DFT results

Compound, Space group, Case, Theory, Remark, Result
monoclinic Mg2NbN3 (magnesium niobium nitride), C2/c, -, DD-r²SCANH, -, calculated Eg 2.60 eV
rhombohedral AsGaInN, R3m, "(11-20) slab, d_slab = 3.7 Å", HSE06, doubtful: it includes the strain energy of another functional's geometry, surface energy σ 0.18 J m⁻²
rhombohedral La3SnO (lanthanum tin oxide), R-3m, "Cl replacing O, substitution level 1/7", HSE06, -, energy of substitution 3.64 eV
rhombohedral Ba2AuP (barium gold phosphide), R3m, "(11-20) slab, d_slab = 4.6 Å", SevenNet-0 (machine-learned potential), -, surface energy σ 0.49 J m⁻²
Ga2TeSe4, C2/m, -, r²SCAN+D3(BJ), -, cell volume per atom 26.3 Å^3/atom
Ir2Ni, I4/mmm, -, PET-OMat-S (machine-learned potential), -, cell volume per atom 13.4 Å^3/atom
tetragonal Cs3IrO4 (cesium iridium oxide), I4/mmm, "Pt replacing Ir, substitution level 1/4", r²SCAN, -, lattice parameter a 6.833 Å; cell parameter along the c axis 7.852 Å; average distance from the dopant site to its 4 nearest neighbors 1.885 Å; volume change per atom 0.135 %
trigonal intermetallic Nb4V2Mo3, P-3m1, "(11-20) slab, d_slab = 6.7 Å", r²SCAN, -, mean nearest-neighbour distance 2.648 Å; slab thickness between the outermost nuclei 4.563 Å; shortest nearest-neighbor distance 2.558 Å
Ba2YHfO6, Fm-3m, "neutral Ba vacancy, 40-atom cell", r²SCAN, -, average outward displacement of the defect's nearest neighbors 0.182 Å; maximum host-atom displacement 0.183 Å
hexagonal intermetallic Y3PtIn3Sn2, P-62m, "(10-10) slab, d_slab = 13.0 Å", rev-vdW-DF2, -, electron work function 3.70 eV
CuAgZnBr4, P222, -, HLE17, -, harmonic mean of the directional hole effective masses 1.630 m₀
monoclinic Ga6AlN7 (gallium aluminum nitride), Cm, "neutral vacant N site (site 3 of 7), 28 atoms/cell", PBEsol, doubtful, total magnetization of the cell 0.068 μ_B; maximum site-projected spin moment 0.004 μ_B
trigonal ordered Ta0.25Nb0.75Co2, P3m1, "neutral vacant Co site (site 2 of 4), 36 atoms/cell", r²SCAN, -, N(E) within ~0.4 eV of EF 1.134 states/eV per atom; spin polarization P close to the Fermi level -15.65 %; total magnetization of the cell 43.2 μ_B; maximum site-projected spin moment 1.822 μ_B
monoclinic Cr3Mn3O8 (chromium manganese oxide), C2/m, "W replacing Cr (site 1 of 2), substitution level 1/6", r²SCAN+rVV10, "not the ground state; doubtful: the moment doesn't fit the electron count, so bands are partly filled on this k-mesh", calculated width of the largest electronic gap close to EF 0.709 eV; calculated electronic gap between occupied and empty levels 0.000 eV
alpha-elemental bismuth, -, "Sn on a lattice site, substitution level 1/32", PBEsol, doubtful, energy of substitution 0.19 eV
tetragonal ZrNi2Ge3 (zirconium nickel germanide), I4/mmm, -, rev-vdW-DF2, -, N(E) within ~0.4 eV of EF 0.419 states/eV per atom